Computed values

cubic CsSnI3 in Pm-3m, no. 221
functional: LDA
shear modulus (Hill average): 9.55 GPa
Young's modulus (Hill average): 25.38 GPa
elastic constant C11: 59.35 GPa
elastic constant C12: 7.52 GPa
elastic constant C44: 4.14 GPa
Poisson's ratio (Hill average): 0.329